Computed values

Q: What does PET-OMat-S (machine-learned potential) give for VPdGeSi (Pmn2_1, #31) (fixed HfPdGeSi cell)?
A: The lowest zone-center optical phonon frequency (negative if imaginary) is 80.35 1/cm.